DFT results

Q: What does DFT-HSE06 give for orthorhombic Re2S2TeSe (Imm2, #44) (remark: doubtful: it includes the strain energy of another functional's geometry)?
A: The energy of formation is -0.49 eV per atom.

Q: What does AM05 give for hexagonal SrNiSe3 (P6_3mc, #186) (remark: doubtful)?
A: The energy of formation is -0.81 eV per atom.

Task: estimate the DFT-HSE06 result for Cs4In4As3P (P1).
Answer: energy of formation -0.49 eV per atom

Q: What does DFT-PBEsol give for orthorhombic Pd6AlPb (Amm2, #38)?
A: The energy of formation is -0.45 eV per atom.

Task: estimate the RPA@PBEsol result for tetragonal NiGa2 (P4/mmm, #123) (remark: doubtful: it includes the strain energy of another functional's geometry).
Answer: energy of formation -0.27 eV per atom

Q: What does DFT-PBEsol give for orthorhombic TaCrIrNi (Pmmm, #47)?
A: The energy of formation is -0.28 eV per atom.

Q: What does mBEEF give for tetragonal Sr2Pt3LiAs4 (P-4m2, #115) (remark: doubtful: it includes the strain energy of another functional's geometry)?
A: The energy of formation is -0.96 eV per atom.

Q: What does DFT-PBEsol give for hexagonal Fe3N (P-6m2, #187)?
A: The energy of formation is -0.10 eV per atom.

Task: estimate the DFT-HSE06 result for tetragonal HfSi3C2Ge2 (P-4m2, #115) (remark: doubtful: it includes the strain energy of another functional's geometry).
Answer: energy of formation 0.08 eV per atom

Q: What does PET-OMAD-S+D3(BJ) (machine-learned potential) give for monoclinic SnTeS4 (P2/m, #10)?
A: The energy of formation is -0.33 eV per atom.

Task: estimate the SOGGA result for trigonal Zr2PdLi3Al2 (P3m1, #156).
Answer: energy of formation -0.12 eV per atom

Q: What does TM give for orthorhombic Pt2CuZn (Pmmm, #47)?
A: The energy of formation is -0.37 eV per atom.

Q: What does DFT-PBEsol give for rhombohedral In6AlAs6P (R3m, #160)?
A: The energy of formation is -0.22 eV per atom.

Q: What does DFT-r2SCAN give for orthorhombic TiZrCr (Imma, #74)?
A: The energy of formation is 0.19 eV per atom.

Q: What does DFT-HSE06 give for C11b MoGe2?
A: The energy of formation is -0.18 eV per atom.

Task: estimate the DFT-PBEsol result for La4Au3Ag (Pmm2).
Answer: energy of formation -0.65 eV per atom

Task: estimate the r2SCAN+D4 result for CuAsO4 (C2/m) (remark: doubtful: it includes the strain energy of another functional's geometry).
Answer: energy of formation -0.99 eV per atom

Q: What does PET-MAD-S 1.6 (machine-learned potential) give for cubic CaTcF6 (Fm-3m, #225)?
A: The energy of formation is -2.89 eV per atom.

Q: What does PET-OMat-S (machine-learned potential) give for tetragonal ZrNbNi12Sb2 (I4/mmm, #139)?
A: The energy of formation is -0.23 eV per atom.

Q: What does MACE-MPA-0 (machine-learned potential) give for monoclinic CoPtPd2Si4 (Pm, #6)?
A: The energy of formation is -0.58 eV per atom.

Q: What does DFT-r2SCAN give for tetragonal Ta2Rh2In (I4/mmm, #139)?
A: The energy of formation is -0.48 eV per atom.

Q: What does rev-vdW-DF2 give for monoclinic MnSnS4 (P2/m, #10) (FM ordering)?
A: The energy of formation is -0.56 eV per atom.

Task: estimate the DFT-PBEsol result for monoclinic Co2InBi2 (P2_1/m, #11).
Answer: energy of formation 0.15 eV per atom

Q: What does SevenNet-l3i5 (machine-learned potential) give for Ta2ZnBr6 (C2/m) (remark: doubtful: it includes the strain energy of another functional's geometry)?
A: The energy of formation is -0.77 eV per atom.

Task: estimate the DFT-PBEsol result for orthorhombic HfGe (Pnma, #62).
Answer: energy of formation -0.73 eV per atom

Q: What does PET-OMat-S (machine-learned potential) give for trigonal Hf3Ti3CN2 (P31m, #157)?
A: The energy of formation is -1.07 eV per atom.

Task: estimate the DFT-r2SCAN result for trigonal Ga3SbAs4 (P3m1, #156).
Answer: energy of formation -0.19 eV per atom

Task: estimate the vdW-DF-cx result for rhombohedral InCuS (R-3m, #166) (remark: doubtful: it includes the strain energy of another functional's geometry).
Answer: energy of formation -0.01 eV per atom

Task: estimate the PET-MAD-S 1.6 (machine-learned potential) result for orthorhombic Zr3GeP (Cmcm, #63) (remark: doubtful: it relaxed to a cell whose proportions differ from the given one's by over 8%).
Answer: energy of formation -1.07 eV per atom

Q: What does DFT-r2SCAN give for cubic TiPdNiGa (F-43m, #216)?
A: The energy of formation is -0.58 eV per atom.

Q: What does DFT-PBEsol give for GaAl2N2As (P3m1)?
A: The energy of formation is -0.68 eV per atom.

Task: estimate the PET-OMat-S (machine-learned potential) result for Fe5PtPdNi3 (Amm2).
Answer: energy of formation -0.09 eV per atom